First-principles data

## a-B0.8Sc0.2O1.5/4H-SiC interface
dielectric-dependent PBE0 results
remark: a learned potential made the glass
calculated insulator gap: 8.784 eV

## NiGa contact on 4H-SiC (000-1)
r2SCAN results
interface energy: 1.75 J/m²

## LiZn (110) on CdSnP2 (110)
r²SCAN+rVV10 results
shortest distance across: 2.40 Å
interface dipole: -0.48 eV

## crystalline HfMoC2 on top of a-ZrO2, with 4.5 O/nm² at the interface
r2SCAN results
remark: a learned potential made the glass
work function of the parted electrode: 5.231 eV

## Ti (0001) contact on AlF3 (01-12)
r²SCAN+rVV10 with HSE06 band edges results
remark: this method failed a lab check: a barrier's change between two metals on one substrate
electron barrier: 3.16 eV
hole barrier: 7.59 eV

## film of cubic CdSe (110) on InNbO4 (110)
r²SCAN+rVV10 with HSE06 band edges results
valence offset (film less substrate): 1.91 eV
conduction offset (film less substrate): -1.57 eV

## RuSb on Ge(111)
r²SCAN with HSE06 band edges results
remark: this method failed its lab check
electron barrier: 0.71 eV
hole barrier: -0.06 eV

## P4/mmm BaNb4O6(100) on R-3m NaYS2(10-14)
r²SCAN+rVV10 results
remark: this method failed a lab check: work of separation
work of separation: 1.29 J/m²